ordered Ga₀.₅Al₀.₅P₀.₅Sb₀.₅ (space group P3m1), same cell size and shape as GaAlAsSb by PBE => B_0 42 GPa